DFT results

Li4Cu3Mn3Sn2O16 [Cm] by r2SCAN+U -> bulk modulus K 153 GPa
YSbSe3 [Pnma] by r2SCAN meta-GGA -> high-frequency dielectric constant ε∞ (r2SCAN) 8.82
Ti3Ga4(11-3) slab [P2/m] by r2SCAN meta-GGA (remark: on (11−3), next to Ti) -> DFT-r2SCAN reaction barrier for CH4 dissociation starting from the free molecule and clean surface 0.627 eV, r2SCAN E_act for CH4_ads dissociation 0.73 eV, CH4 dissociation TS energy (r2SCAN) 0.63 eV
MgPd2Sn2 [Pmmn], (102) surface by r2SCAN meta-GGA -> surface energy 0.91 J m⁻²